Calculations on an O atom (bonded to 1 In, 1 Ga and 2 Zn; to 1 In, 1 Ga and 1 Zn without the defect; 2.92 Å from the defect) at an O vacancy (charge 0; the missing O was bonded to 1 In, 1 Ga and 2 Zn; nearest metals Ga at 1.5 Å, Zn at 1.8 Å, In at 2.3 Å, Zn at 2.6 Å and Ga at 3.4 Å) in amorphous InGaZnO4 (cooled at 270 K/ps) with LAK on r2SCAN geometries (remark: such values missed their lab check; a learned potential made the glass; the structure isn't a minimum in HSE06; includes a lasting rearrangement of the glass) yield a ¹⁷O quadrupole coupling C_Q (eQV_zz/h) of -1.66 MHz.